copper metavanadate (#60); r²SCAN; B0: 151 GPa
CaNd3Ru4O12 (Pm), (010) surface; r²SCAN; E_surf: 1.5 J/m^2
Na3TlLa4Se8 (#166); r2SCAN+rVV10; G: 22 GPa; Young modulus: 55 GPa
HgMn3O7 (#2); r2SCAN+U; G: 36 GPa; Young modulus: 97 GPa